With DFT-r2SCAN, we obtain for the γ-line for a rigid shift of 1/6[11-2] on the (111) plane of SiC in F-43m (glide-set plane, p-type with a carrier density of 10×10²⁰ cm^-3) (remark: not checked against measurements) an unstable stacking fault energy γ_usf with relaxation only normal to the slip plane of 2528 mJ/m², a position of the unstable stacking fault as a fraction of the slip vector (normal relaxation only) of 0.5, an ideal shear strength (atoms relaxed only normal to the slip plane) of 44.30 GPa and a γ-surface energy at the full slip vector, atoms relaxed only perpendicular to the slip plane of 6.7 mJ/m².

Calculations on the γ-line for a rigid shift of 1/3[-12-10] on the (10-10) plane of ZnO in P6_3mc (glide between the more closely spaced pair of atomic layers, 0.93 Å apart) with PBEsol on r2SCAN geometries (remark: not checked against measurements) yield an unstable stacking fault energy γ_usf with relaxation only normal to the slip plane of 1563 mJ/m².

With DFT-r2SCAN, we obtain for [001](110) slip in AlRh in Pm-3m (ε_zz = −3% (z ∥ plane normal), enthalpy at the corresponding fixed σ_zz) (remark: not checked against measurements) an unstable stacking fault energy γ_usf with relaxation only normal to the slip plane of 1936 mJ/m², a position of the unstable stacking fault as a fraction of the slip vector (normal relaxation only) of 0.5 and an ideal shear strength (atoms relaxed only normal to the slip plane) of 20.59 GPa.

With LDA on r2SCAN geometries, we obtain for the γ-line for a rigid shift of 1/2[1-10] on the (111) plane of ZrC in Fm-3m (remark: not checked against measurements) an unstable stacking fault energy γ_usf with relaxation only normal to the slip plane of 3565 mJ/m².

Calculations on the γ-line for a rigid shift of 1/6[11-2] on the (111) plane of Ru in Fm-3m (2% in-plane biaxial tension (strain)) with DFT-r2SCAN (remark: not checked against measurements) yield an unstable stacking fault energy γ_usf with relaxation only normal to the slip plane of 493 mJ/m², a position of the unstable stacking fault as a fraction of the slip vector (normal relaxation only) of 0.45, an ideal shear strength (atoms relaxed only normal to the slip plane) of 10.79 GPa and a γ-surface energy at the full slip vector, atoms relaxed only perpendicular to the slip plane of -747 mJ/m².

Calculations on the γ-line for a rigid shift of 1/2[1-10] on the (111) plane of TiC in Fm-3m with RPBE on r2SCAN geometries (remark: not checked against measurements) yield an unstable stacking fault energy γ_usf with relaxation only normal to the slip plane of 3470 mJ/m².

Calculations on slip by 1/3[01-1-1] on (01-12) in Al2O3 in R-3c (between atomic planes 1.35 Å apart) with DFT-r2SCAN (remark: not checked against measurements) yield an unstable stacking fault energy γ_usf with relaxation only normal to the slip plane of 4483 mJ/m², a position of the unstable stacking fault as a fraction of the slip vector (normal relaxation only) of 0.56 and an ideal shear strength (atoms relaxed only normal to the slip plane) of 48.52 GPa.

With DFT-r2SCAN, we obtain for the γ-line for a rigid shift of 1/3[-12-10] on the (10-11) plane of Cd in P6_3/mmc (remark: not checked against measurements) an unstable SFE with both in-plane and out-of-plane relaxation of 276 mJ/m² and a u_max/u_slip on the γ-line, relaxed both normal to the plane and sideways of 0.5.

Calculations on slip by 1/2[1-10] on (110) in InAs in F-43m with LDA on r2SCAN geometries (remark: not checked against measurements) yield an unstable SFE with both in-plane and out-of-plane relaxation of 1005 mJ/m².

Calculations on slip by 1/2[1-10] on (110) in Ag in Fm-3m with DFT-r2SCAN (remark: not checked against measurements) yield an unstable stacking fault energy γ_usf with relaxation only normal to the slip plane of 418 mJ/m², a position of the unstable stacking fault as a fraction of the slip vector (normal relaxation only) of 0.5 and an ideal shear strength (atoms relaxed only normal to the slip plane) of 4.67 GPa.

With LDA on r2SCAN geometries, we obtain for the γ-line for a rigid shift of 1/2[1-11] on the (110) plane of GaRu in Pm-3m (remark: not checked against measurements) an unstable SFE with both in-plane and out-of-plane relaxation of 708 mJ/m².

Calculations on the γ-line for a rigid shift of 1/2[1-10] on the (111) plane of GaSb in F-43m (shuffle set, p = 2×10²⁰ cm⁻³) with LDA on r2SCAN geometries (remark: not checked against measurements) yield an unstable stacking fault energy γ_usf with relaxation only normal to the slip plane of 924 mJ/m².

Calculations on the γ-line for a rigid shift of 1/3[-1-123] on the (11-22) plane of Zn in P6_3/mmc with PBEsol on r2SCAN geometries (remark: not checked against measurements) yield an unstable stacking fault energy γ_usf with relaxation only normal to the slip plane of 645 mJ/m².

Calculations on the γ-line for a rigid shift of 1/6[11-2] on the (111) plane of Rh in Fm-3m (2% in-plane biaxial tension (strain)) with LDA on r2SCAN geometries (remark: not checked against measurements) yield an unstable stacking fault energy γ_usf with relaxation only normal to the slip plane of 539 mJ/m² and a γ-surface energy at the full slip vector, atoms relaxed only perpendicular to the slip plane of 192 mJ/m².

Calculations on the γ-line for a rigid shift of 1/3[-1-123] on the (11-22) plane of InP in P6_3mc (slip between atomic layers separated by 1.33 Å) with PBEsol on r2SCAN geometries (remark: not checked against measurements) yield an unstable SFE with both in-plane and out-of-plane relaxation of 1455 mJ/m².

Calculations on the γ-line for a rigid shift of 1/6[11-2] on the (111) plane of C in Fd-3m (glide set, ε_xx = ε_yy = −2% with z along the slip-plane normal) with DFT-r2SCAN (remark: not checked against measurements) yield an unstable stacking fault energy γ_usf with relaxation only normal to the slip plane of 6516 mJ/m², a position of the unstable stacking fault as a fraction of the slip vector (normal relaxation only) of 0.5, an ideal shear strength (atoms relaxed only normal to the slip plane) of 158.07 GPa and a γ-surface energy at the full slip vector, atoms relaxed only perpendicular to the slip plane of 177 mJ/m².